compound	space group	case	theory	remark	smallest-magnitude principal value of the ¹⁷⁷Hf hyperfine tensor [MHz]	¹⁷⁷Hf A-tensor eigenvalue of intermediate magnitude [MHz]	¹⁷⁷Hf principal hyperfine coupling constant (largest in magnitude) [MHz]
HfO2	Pca21, #29	Al_Hf–Y_Hf pair, charge -1, spin 1/2, about C1 symmetry, nucleus: Hf with 7 O at 2.06 to 2.22 Å, 3.58 Å from the atom with the most spin	hybrid DFT (HSE06)	this charge is never the stable one; the electron may be partly the host's own; the isotropic part lacks core polarization	-8.15	-8.79	-9.08